DFT results

Formula	Symmetry	Theory	Remark	Result
Ni4InSn2Sb	I4/mmm	GAM	-	average DOS within approximately ±0.2 eV of the Fermi level 0.638 states/eV per atom
VTiMnTe4	Cm	r²SCAN	not the ground state	average DOS within approximately ±0.2 eV of the Fermi level 0.794 states/eV per atom; spin polarization near the Fermi level 16.55 %; highest spin magnetic moment among all atomic sites 3.802 Bohr magnetons